{"compound": "Zr2FeSi3", "space_group": "P63/mmc", "method": "MACE-MPA-0 (machine-learned potential)", "arithmetic mean of the Voigt and Reuss shear moduli [GPa]": 85.51, "aggregate Young's modulus Y (VRH) [GPa]": 219.0, "elastic stiffness constant C11 [GPa]": 279.6, "elastic stiffness constant C12 [GPa]": 117.6, "elastic stiffness constant C13 [GPa]": 94.60, "elastic stiffness constant C33 [GPa]": 325.0}
{"compound": "trigonal SrCd2As2", "space_group": "P-3m1", "method": "MACE-MPA-0 (machine-learned potential)", "arithmetic mean of the Voigt and Reuss shear moduli [GPa]": 25.43, "aggregate Young's modulus Y (VRH) [GPa]": 64.92, "elastic stiffness constant C11 [GPa]": 93.40, "elastic stiffness constant C12 [GPa]": 36.39, "elastic stiffness constant C13 [GPa]": 27.97, "elastic stiffness constant C33 [GPa]": 70.16}
{"compound": "rhombohedral HfZr3SnO10", "space_group": "R3m", "method": "SevenNet-0 (machine-learned potential)", "arithmetic mean of the Voigt and Reuss shear moduli [GPa]": 89.83, "aggregate Young's modulus Y (VRH) [GPa]": 237.6, "elastic stiffness constant C11 [GPa]": 343.2, "elastic stiffness constant C12 [GPa]": 146.1, "elastic stiffness constant C13 [GPa]": 188.4, "elastic stiffness constant C33 [GPa]": 280.1}
{"compound": "α-GeSe", "space_group": "Pnma", "system": "at 2 GPa", "method": "rev-vdW-DF2", "arithmetic mean of the Voigt and Reuss shear moduli [GPa]": 25.61, "aggregate Young's modulus Y (VRH) [GPa]": 63.70, "relative enthalpy (rocksalt structure taken as zero) [meV atom⁻¹]": 12.45, "Poisson's ratio (Voigt–Reuss–Hill average)": 0.244}
{"compound": "Fe4Co3Mn", "space_group": "I4/mmm", "method": "MACE-MPA-0 (machine-learned potential)", "arithmetic mean of the Voigt and Reuss shear moduli [GPa]": 91.29, "aggregate Young's modulus Y (VRH) [GPa]": 234.2, "elastic stiffness constant C11 [GPa]": 333.9, "elastic stiffness constant C12 [GPa]": 54.74, "elastic stiffness constant C13 [GPa]": 149.7, "elastic stiffness constant C33 [GPa]": 239.7}
{"compound": "tetragonal Pb4HgSe5", "space_group": "I4/mmm", "method": "PET-MAD-S 1.6 (machine-learned potential)", "arithmetic mean of the Voigt and Reuss shear moduli [GPa]": 20.84, "aggregate Young's modulus Y (VRH) [GPa]": 54.52, "elastic stiffness constant C11 [GPa]": 68.54, "elastic stiffness constant C12 [GPa]": 37.58, "elastic stiffness constant C13 [GPa]": 30.42, "elastic stiffness constant C33 [GPa]": 94.31}
{"compound": "trigonal Sn6GeSi5", "space_group": "P3m1", "method": "GFN1-xTB (tight binding)", "arithmetic mean of the Voigt and Reuss shear moduli [GPa]": 21.30, "aggregate Young's modulus Y (VRH) [GPa]": 57.03, "elastic stiffness constant C11 [GPa]": 84.60, "elastic stiffness constant C12 [GPa]": 37.13, "elastic stiffness constant C13 [GPa]": 44.17, "elastic stiffness constant C33 [GPa]": 118.4}
{"compound": "orthorhombic CsAuZnSe2", "space_group": "Cmme", "method": "MACE-MPA-0 (machine-learned potential)", "arithmetic mean of the Voigt and Reuss shear moduli [GPa]": 7.89, "aggregate Young's modulus Y (VRH) [GPa]": 20.47, "Poisson's ratio (Voigt–Reuss–Hill average)": 0.297, "longitudinal sound velocity v_l (polycrystalline) [km s⁻¹]": 2.160, "isotropic aggregate V_S [km s⁻¹]": 1.161, "Θ_D (elastic) [K]": 122.4}
{"compound": "tetragonal Eu3MgPt4", "space_group": "P4/mmm", "method": "PET-OMat-S (machine-learned potential)", "arithmetic mean of the Voigt and Reuss shear moduli [GPa]": 24.84, "aggregate Young's modulus Y (VRH) [GPa]": 67.53, "elastic stiffness constant C11 [GPa]": 94.64, "elastic stiffness constant C12 [GPa]": 69.85, "elastic stiffness constant C13 [GPa]": 68.20, "elastic stiffness constant C33 [GPa]": 122.9}
{"compound": "orthorhombic FeCo2PtNi4", "space_group": "Pmmm", "method": "PET-OMat-S (machine-learned potential)", "arithmetic mean of the Voigt and Reuss shear moduli [GPa]": 90.55, "aggregate Young's modulus Y (VRH) [GPa]": 234.4, "Poisson's ratio (Voigt–Reuss–Hill average)": 0.294, "longitudinal sound velocity v_l (polycrystalline) [km s⁻¹]": 5.359, "isotropic aggregate V_S [km s⁻¹]": 2.895, "Θ_D (elastic) [K]": 425.0}
{"compound": "rhombohedral Sr2IrCu", "space_group": "R3m", "method": "PET-OMat-S (machine-learned potential)", "arithmetic mean of the Voigt and Reuss shear moduli [GPa]": 19.00, "aggregate Young's modulus Y (VRH) [GPa]": 48.58, "elastic stiffness constant C11 [GPa]": 82.08, "elastic stiffness constant C12 [GPa]": 34.23, "elastic stiffness constant C13 [GPa]": 13.75, "elastic stiffness constant C33 [GPa]": 54.89}
{"compound": "rhombohedral HfPd4Sn3", "space_group": "R-3m", "method": "PET-OMAD-S (machine-learned potential)", "arithmetic mean of the Voigt and Reuss shear moduli [GPa]": 20.31, "aggregate Young's modulus Y (VRH) [GPa]": 57.14, "elastic stiffness constant C11 [GPa]": 173.7, "elastic stiffness constant C12 [GPa]": 104.5, "elastic stiffness constant C13 [GPa]": 83.20, "elastic stiffness constant C33 [GPa]": 97.87}